DFT results

Compound	Symmetry	Theory	Remark	Net magnetic moment [μB per atom]
TaSbBrF7	P1	r2SCAN+rVV10	-	0.00
KAsF6	F-43m	r2SCAN+rVV10	-	0.00
ThAs2	I4/mmm	r2SCAN+rVV10	-	0.00
tetragonal SmOF	-	r²SCAN	4f moments left out	0.00
WTa2CN2	P3m1	r²SCAN	-	0.00
Nb3Bi2S6	P-62m	GGA-PBEsol	-	0.00
PaO2Br	Cmcm	r2SCAN+rVV10	-	0.00
CuTe2	Pnnm	r2SCAN+rVV10	-	0.00
CuTcHf2Sb2	P-4m2	GGA-PBE	-	0.00
BiAgNaK	P21/c	r2SCAN+rVV10	-	0.00
BaTeS3	R3c	r²SCAN	-	0.00
ZnCu2Hf	Fm-3m	r²SCAN	-	0.00
cubic Na2S	-	r²SCAN	-	0.00
RuRe2V2Si	Cmmm	r²SCAN	-	0.00
Mg2CO3I2	P321	r²SCAN	-	0.00
InScTe2	R-3m	r²SCAN	-	0.00